DFT results

CdZnP4 (space group C2221)
functional: r2SCAN+rVV10
G: 37 GPa
E: 95 GPa

AgPO3 (space group C2/c)
functional: DFT (r2SCAN)
G: 15 GPa
E: 41 GPa

SnSiO3 (space group P2/c)
functional: DFT (r2SCAN)
G: 58 GPa
E: 141 GPa

InNb2O5 (space group Pnma)
functional: DFT (r2SCAN)
G: 24 GPa
E: 61 GPa

BiSe (space group R3̄m)
functional: r2SCAN+D4
G: 11 GPa
E: 30 GPa

Er₂ZnSe₄ (space group R3̄m)
functional: DFT (r2SCAN)
G: 28 GPa
E: 72 GPa

Mg₄Co₂Rh₅As₃P₃ (space group P4/mmm)
functional: DFT (r2SCAN)
G: 78 GPa
E: 199 GPa

Ca₃Fe₂Te₂O₁₂ (space group I4₁/acd)
functional: DFT (r2SCAN)
G: 49 GPa
E: 125 GPa

BaCuGeO (space group I4/mmm)
functional: r2SCAN+rVV10
G: 47 GPa
E: 118 GPa

BaMgO₂ (space group P3₁21)
functional: DFT (r2SCAN)
G: 43 GPa
E: 110 GPa

Mg₃Co₂Ga₇ (space group C2/c)
functional: DFT (r2SCAN)
G: 48 GPa
E: 121 GPa

In2Se (space group P-3m1)
functional: r2SCAN+rVV10
G: 18 GPa
E: 47 GPa